DFT results

Within r2SCAN meta-GGA, the (0001) BGe₂Ru₃Sc₃ surface (space group P6̄2m) (top layer Sc₃B, then Ru₃Ge₂) is found to have a WF of 2.96 eV.